Simulation summary

| Formula | Case | Functional | Remark | Solution energy relative to bixbyite Gd2O3 and monoclinic HfO2 [eV per Gd] |
|---|---|---|---|---|
| a free-standing (111) film of 6 cation layers cut from polar orthorhombic (Pca21) HfO2 | polar axis c, with 1 × (OH⁻ added on the positive face and H⁺ added on the negative face), doped with 2 Gd for Hf and 1 O vacancy per 45 Å² cell, dopants in the outermost cation layer at the polarization's negative face | r2SCAN+rVV10 | not checked against measurements; includes a lasting rearrangement of the host | -0.564 |